Calculated properties

- La2GeCl2 (R-3m, #166), +2.4% equibiaxial strain in (0001): HSE06+D3 computed minimum direct energy gap 1.135 eV, strain energy per atom 9.859 meV/atom, average in-plane stress (tensile positive) 2.109 GPa
- MgSn2I6 (C2/m, #12), cell parameters taken from MgGe2I6: rev-vdW-DF2 computed minimum direct energy gap 1.974 eV
- PbH4 (C2/c, #15), P = 1 GPa: GW (G0W0 from r2SCAN) computed minimum direct energy gap 6.310 eV
- alpha-Ga2O3 (R-3c), +6.75% shear strain between [11-20] and [1-100]: HSE06 computed minimum direct energy gap 4.652 eV, median optical transition energy E_med 11.88 eV [experiment: unstrained Ga2O3 (α (corundum), R-3c): smallest direct gap 5.3 eV]
- Ba2ZrTiO6 (P4/mmm, #123): r2SCAN computed minimum direct energy gap 2.415 eV
- MgCd3S2Se2 (R3m): LAK computed minimum direct energy gap 1.743 eV
- SiSe2 (P21/c): GW (G0W0 from r2SCAN) computed minimum direct energy gap 4.031 eV
- Cd3HgSSe3 (P3m1, #156): r2SCAN computed minimum direct energy gap 0.548 eV
- CsKGe2As2 (P3m1, #156): LDA computed minimum direct energy gap 0.380 eV
- C10H12N2 (Cc, #9), P = 2 GPa: evGW@r2SCAN computed minimum direct energy gap 5.569 eV
- silver tetracyanoborate (P-43m, #215), -1.6% uniaxial deformation along [001]: r2SCAN computed minimum direct energy gap 4.606 eV
- Y6ScInN8 (P2/m, #10): GW (G0W0 from PBEsol) computed minimum direct energy gap 1.126 eV
- CClN (Imm2, #44): GLLB-SC computed minimum direct energy gap 8.762 eV
- KTlCdSnS4 (I222, #23): PBEsol computed minimum direct energy gap 2.337 eV
- CaPb2Ti3O9 (Cmmm, #65), P = 4.5 GPa: HSE06 computed minimum direct energy gap 3.059 eV
- ZrSnPt2Se8 (P1), +2% biaxial strain in the (001) plane, other dimensions held: HSE06 computed minimum direct energy gap 1.534 eV
- Ba3CaSe4 (P4/mmm, #123): HSEsol computed minimum direct energy gap 2.660 eV
- Cs2LiAlH6 (Fm-3m): HSE06 computed minimum direct energy gap 3.610 eV, harmonic average of the effective mass of holes over crystal directions 0.788 m_e, median optical transition energy E_med 8.059 eV
- GeHfO3 (P4mm, #99): LDA computed minimum direct energy gap 2.376 eV
- Cd3Mg3S2Se4 (P3m1, #156): CAM-B3LYP computed minimum direct energy gap 4.880 eV
- MgCdSeTe (R3m, #160), -2% equibiaxial strain in (10-10): GW (G0W0 from r2SCAN) computed minimum direct energy gap 2.155 eV
- Ge6TiTe8 (R-3): HSE06 computed minimum direct energy gap 1.083 eV
- Te2AsPCl2 (Cm, #8): rVV10 computed minimum direct energy gap 0.633 eV
- C6H2B2Cl2Se4 (P-1, #2), -3% biaxial strain parallel to (001), zero out-of-plane strain: r2SCAN+D3(BJ) computed minimum direct energy gap 3.153 eV
- α-cristobalite germanium dioxide (P4_12_12, #92): GW (G0W0 from PBEsol) computed minimum direct energy gap 6.007 eV [experiment: GeO2 (rutile, P42/mnm): band gap 4.68 eV]
- CsSrBi (P4/nmm, #129), P = 3 GPa: HSE06 computed minimum direct energy gap 1.723 eV, harmonic average of the effective mass of holes over crystal directions 0.791 m_e, median optical transition energy E_med 4.082 eV
- MgAg2F12 (P-4m2): HSE06@PBE computed minimum direct energy gap 2.651 eV
- GeAsS3 (C2/m, #12): B3PW91 computed minimum direct energy gap 2.799 eV, median optical transition energy E_med 5.365 eV
- CaSn2Zn3O6 (P4mm, #99): HSE06+D3(BJ) (remark: doubtful) computed minimum direct energy gap 1.864 eV
- FePSe (P2_1/c, #14), +1.5% uniaxial deformation along [001]: B1WC computed minimum direct energy gap 1.570 eV
- Pb8S5Se3 (Cm, #8), Cm chemical order, 42% hetero-pairs: HSE06 computed minimum direct energy gap 0.855 eV
- PbMgSe2 (Pmmn, #59): r2SCAN computed minimum direct energy gap 1.752 eV